V₅Mn₆Si (space group Cmmm, No. 65) was studied in r2SCAN, where its fractional change in magnetic moment per fractional change in volume equals 1.59 and its bulk modulus of elasticity equals 104 GPa. Within r2SCAN, Sc₂CoZnC (space group P4/mmm, No. 123) is found to have a fractional change in magnetic moment per fractional change in volume of 3.74 and a bulk modulus of elasticity of 118 GPa.